[PBEsol] ScHfIrAg [F-43m] (remark: without LO-TO splitting): highest Γ-point phonon frequency = 228 cm-1